Calculated properties

formula & symmetry & theory & magnetic moment [μB per atom] \\
\hline
Ta20C19 & C2/m & r2SCAN & 0.00 \\